First-principles data

PrNi2B2C in I4/mmm, -1.2% isotropic strain within the (110) plane
functional: PBEsol
volume: 10.7 Å³ per atom

In4AlP3As2 in R3m
functional: PBE
volume: 26.7 Å³ per atom

Na2CaVF7 in Imma
functional: r²SCAN
net moment: 0.18 μB per atom

Nb3Al5 in Pmmm
functional: PBEsol
volume: 16.0 Å³ per atom

ordered AlP0.5As0.5 in P3m1
functional: GFN1-xTB (tight binding)
lowest optical phonon at the zone centre (negative if imaginary): 44.23 cm⁻¹

B2 MgAu in Pm-3m, -1.5% biaxial strain in the (111) plane
functional: EAM (force field)
lowest optical phonon at the zone centre (negative if imaginary): 247.8 cm⁻¹

ordered Ca3AsCl1.5Br1.5 in Pmmm
functional: PET-OMAD-S (machine-learned potential)
volume: 27.5 Å³ per atom

CuAl2-type Mo2B, +2% isotropic strain within the (001) plane
functional: r²SCAN
strain normal to the (001) plane: -1.644 %